First-principles data

Formula  Symmetry  Case  Functional  Density of states within about 0.2 eV of the Fermi level [states/eV per atom]
ZrMoN(101)  P4/nmm  11.8 Å film  MVS  0.559